PbTiO3 [Amm2]
functional: HSE06
calculated E_g (direct): 3.732 eV

BiSb₃S₆ [R3m]
functional: PBE+D3
electron effective mass m*: 0.19 m₀